- TaO2 (110)/Ag5SbS4 (110): r2SCAN+rVV10 (remark: this method failed a lab check: work of separation) work of interfacial separation 0.649 J/m²
- hexagonal GaN (10-10)/RbI (100): r2SCAN+rVV10 work of interfacial separation 0.724 J/m², shortest nearest-neighbour distance across the interface 2.81 angstrom, dipole-induced potential shift at the interface 1.60 eV
- TmAu (110)/SnO2 (110): r2SCAN+rVV10 (remark: this method failed a lab check: work of separation) work of interfacial separation 2.94 J/m²
- Fm-3m KCl(100) on C2/m SrBi2O4(100): r2SCAN+rVV10 with HSE06 band edges barrier height for holes going from KCl to SrBi2O4 -1.81 eV, barrier height for electrons going from SrBi2O4 to KCl 1.25 eV
- Bi2In2O7 (space group No. 227): r²SCAN (remark: the magnetic order is undecided) net magnetic moment μ 0.05 Bohr magnetons per atom
- P21/m HfS3(001) on P21/m ZrS3(001): r2SCAN+rVV10 with HSE06 band edges barrier height for holes going from HfS3 to ZrS3 0.0135 eV, barrier height for electrons going from ZrS3 to HfS3 -0.0148 eV
- YVO4 (100)/In2Se3 (10-10): r2SCAN+rVV10 work of interfacial separation 0.374 J/m², shortest nearest-neighbour distance across the interface 2.16 angstrom, dipole-induced potential shift at the interface -0.275 eV
- R-3c Al2O3(0001) on R3m InSe(0001): r2SCAN+rVV10 work of interfacial separation 0.392 J/m², shortest nearest-neighbour distance across the interface 2.81 angstrom, dipole-induced potential shift at the interface 0.309 eV
- monolayer PtS2 on Ti2CCl2: r2SCAN+rVV10 rigid work of separation 0.256 J/m², vertical distance between the monolayer and the surface 3.37 angstrom, work function Φ of the contact 4.45 eV, shift of the vacuum level caused by the 2D overlayer 0.294 eV
- PtSeTe/GaS van der Waals heterostructure: r2SCAN+rVV10 with HSE06 band edges barrier height for electrons going from GaS to PtSeTe -0.165 eV
- IrPd on a-HfO2: r2SCAN with HSE06 band edges (remark: a learned potential made the glass; doubtful) hole barrier height 3.13 eV
- monolayer PtTe2 on 1T-TaS2: r2SCAN+rVV10 rigid work of separation 0.328 J/m², vertical distance between the monolayer and the surface 3.31 angstrom, work function Φ of the contact 5.21 eV, shift of the vacuum level caused by the 2D overlayer -0.445 eV